[r2SCAN+rVV10] vacuum-separated HfO2 (001) slab containing 6 cation planes and constructed from the non-centrosymmetric orthorhombic structure (space group Pca2_1), polar axis: c, cell: 1x2 (52 Å²), adsorbates per cell: 2 each of OH⁻ (positive face) and H⁺ (negative face), dopants per cell: 1 Mg on Hf sites (middle layers), O vacancies per cell: 1 (remark: not checked against measurements; the doped film is only metastable; sensitive to the arrangement of H; the k-mesh can miss a band edge): ionisation potential at the positive polar surface = 6.67 eV, E_vac − E_VBM at the negative polar surface = 5.61 eV, electron affinity of the positive polar surface = 2.67 eV, electron affinity of the negative polar surface = 1.61 eV, calculated band-gap energy (counting any surface states) = 4.01 eV